Simulation summary

Within PBE+D3(BJ), an atomically thin sheet of rhombohedral Hf2ZrS6 in R-3 (1 layer) is found to have a mean distance to the nearest neighbour of 2.543 Å, a height between the outermost atoms of 2.913 Å and a lattice constant a of 6.273 Å.

Within PBEsol, a (101) film of BaCu2As2 (about 8 Å thick (on the ordered crystal's own axes), with P for the outermost As) is found to have a mean distance to the nearest neighbour of 2.483 Å, a height between the outermost atoms of 6.293 Å and a distance from a replaced site to the nearest atom of the rest of the film of 2.230 Å.

A (001) slab of monoclinic InGaS3 in C2/m (7.0 Å film) was studied in r²SCAN, where its mean distance to the nearest neighbour equals 2.304 Å and its shortest distance between two atoms equals 2.206 Å.

The (11-20) surface of Zr2CN in R-3m (9.9 Å film) was studied in PBE, where its mean distance to the nearest neighbour equals 2.226 Å, its distance between the film's outermost nuclei equals 8.155 Å and its shortest distance between two atoms equals 2.176 Å.

An atomically thin sheet of rhombohedral C in R-3m (2 layers) was studied in r2SCAN+rVV10, where its mean distance to the nearest neighbour equals 1.419 Å, its height between the outermost atoms equals 3.597 Å and its mean spacing of the layers equals 3.597 Å.

Within rev-vdW-DF2, an atomically thin sheet of orthorhombic ordered Sn0.5Ge0.5Se in Pmc2_1 (1 layer) is found to have a mean distance to the nearest neighbour of 2.625 Å, a height between the outermost atoms of 2.702 Å, a lattice constant a of 4.093 Å and a lattice constant b of 4.380 Å.

Within rev-vdW-DF2, an atomically thin sheet of monoclinic Ge2Bi3SbTe8 in Pm (1 layer) is found to have a mean distance to the nearest neighbour of 3.008 Å, a height between the outermost atoms of 11.04 Å, a lattice constant a of 4.316 Å and a lattice constant b of 7.486 Å.

A (101) slab of tetragonal Bi2O2Se in I4/mmm (11.2 Å film) was studied in PBE, where its mean distance to the nearest neighbour equals 2.367 Å, its distance between the film's outermost nuclei equals 9.783 Å and its shortest distance between two atoms equals 2.182 Å.

Within PBE, a (110)-oriented film of Nb (about 12 Å thick, with Ni for the outermost Nb) is found to have a mean distance to the nearest neighbour of 2.564 Å, a height between the outermost atoms of 8.381 Å and a distance from a replaced site to the nearest atom of the rest of the film of 2.492 Å.

A (001) slab of fcc Ni (3.5 Å film) was studied in PBEsol, where its mean distance to the nearest neighbour equals 2.366 Å, its distance between the film's outermost nuclei equals 1.612 Å and its shortest distance between two atoms equals 2.366 Å.

The (11-20) surface of Hg2PBr in R3m (6.5 Å film) was studied in PBE, where its mean distance to the nearest neighbour equals 2.471 Å, its distance between the film's outermost nuclei equals 4.962 Å and its shortest distance between two atoms equals 2.399 Å.

Within PBE, a (110) slab of orthorhombic Ta2O5 in Cmmm (11.1 Å film) is found to have a mean distance to the nearest neighbour of 1.914 Å, a distance between the film's outermost nuclei of 9.581 Å and a shortest distance between two atoms of 1.839 Å.

The (11-20) surface of Co3Ge2 in P-6m2 (7.8 Å film) was studied in PBEsol, where its mean distance to the nearest neighbour equals 2.331 Å, its distance between the film's outermost nuclei equals 6.102 Å and its shortest distance between two atoms equals 2.221 Å.

A (11-20) slab of trigonal InAl2AsSb2 in P3m1 (6.6 Å film) was studied in PBE, where its mean distance to the nearest neighbour equals 2.630 Å, its distance between the film's outermost nuclei equals 5.314 Å and its shortest distance between two atoms equals 2.485 Å.

Within PBEsol, a (11-20) slab of rhombohedral BeGePAs in R3m (5.6 Å film) is found to have a mean distance to the nearest neighbour of 2.220 Å, a distance between the film's outermost nuclei of 4.283 Å and a shortest distance between two atoms of 2.141 Å.

A (010) slab of orthorhombic RuNiGe2 in Pmc2_1 (12.3 Å film) was studied in PBEsol, where its mean distance to the nearest neighbour equals 2.372 Å, its distance between the film's outermost nuclei equals 11.28 Å and its shortest distance between two atoms equals 2.338 Å.

Within PBE, the (110) surface of B2 CoFe in Pm-3m (8.0 Å film) is found to have a mean distance to the nearest neighbour of 2.417 Å, a distance between the film's outermost nuclei of 6.074 Å and a shortest distance between two atoms of 2.368 Å.

Within PBE, a (100) slab of orthorhombic MgZr2TiBi2 in Immm (8.3 Å film) is found to have a mean distance to the nearest neighbour of 2.977 Å, a distance between the film's outermost nuclei of 7.265 Å and a shortest distance between two atoms of 2.851 Å.

A (100) slab of orthorhombic PdNiGe2 in Pmn2_1 (7.1 Å film) was studied in PBE, where its mean distance to the nearest neighbour equals 2.395 Å, its distance between the film's outermost nuclei equals 5.260 Å and its shortest distance between two atoms equals 2.317 Å.

A (10-10) slab of trigonal ordered Sn0.5Si1.5Ge3Pb in P31m (18.7 Å film) was studied in r²SCAN, where its mean distance to the nearest neighbour equals 2.500 Å, its distance between the film's outermost nuclei equals 18.19 Å and its shortest distance between two atoms equals 2.362 Å.

Within PBEsol, a (110) slab of α-Ta (7.0 Å film) is found to have a mean distance to the nearest neighbour of 2.784 Å, a distance between the film's outermost nuclei of 4.497 Å and a shortest distance between two atoms of 2.784 Å.

A (100) slab of monoclinic ordered AgAl0.5Ga0.5AsI in C2 (12.3 Å film) was studied in PBEsol, where its mean distance to the nearest neighbour equals 2.500 Å, its distance between the film's outermost nuclei equals 11.39 Å and its shortest distance between two atoms equals 2.376 Å.

Within PBEsol, a (010) slab of monoclinic LiAgCo2O4 in C2/m (7.1 Å film) is found to have a mean distance to the nearest neighbour of 1.908 Å, a distance between the film's outermost nuclei of 6.287 Å and a shortest distance between two atoms of 1.792 Å.

A (0001) slab of hexagonal Ti3Se4 in P6_3/m (3.6 Å film) was studied in PBE, where its mean distance to the nearest neighbour equals 2.465 Å, its distance between the film's outermost nuclei equals 4.494 Å and its shortest distance between two atoms equals 2.457 Å.